compound, space group, case, theory, remark, result
wurtzite zinc(II) oxide, P6_3mc, "Mo at the Zn position, charge +4, atom: Zn with 4 O at 1.90 to 2.37 Å, 3.3 Å from the defect", DFT-r2SCAN, -, Bader charge of Zn (ground state) 1.27 e; change in the Bader charge of Zn (from the perfect crystal) 0.00 e
bare amorphous InGaZnO4, -, "surface Zn atom (bonded to 3 O, and to Cl of the adsorbate; 1.2 Å below the adsorbate-free surface's top heavy atom) beside intact adsorbed SiCl4, coverage 0.86 per nm²", r²SCAN on r²SCAN+rVV10 geometries, "one small patch, and a learned potential made the glass; at best metastable, as a reacted form is lower", "Bader charge of Zn (ground state) 1.28 e; Bader charge of Zn (with the core hole, counting its charge) 1.85 e"